Simulation summary

Compound  Space group  System  Method  Difference between the minimum direct gap and the fundamental gap in PBE-1/2 applied to Cl 3p and O 2p [eV]
LuOCl  R-3m  shells: Cl 3p O 2p  PBE-1/2 on Cl 3p and O 2p  0.08